DFT results

Ge4IrLa2Ru3 in No. 115
functional: r²SCAN
mean Bader basin volume V_Bader of La: 21.1 Å3
mean Bader basin volume V_Bader of Ru: 18.8 Å3
mean Bader basin volume V_Bader of Ir: 21.6 Å3
mean Bader basin volume V_Bader of Ge: 17.0 Å3